First-principles data

Q: What does DFT-PBEsol give for the (010) facet of hafnium zirconium titanium nitride HfZrTiN3 (space group Imm2) (6.7 Å thick layer)?
A: The work function is 2.5 eV.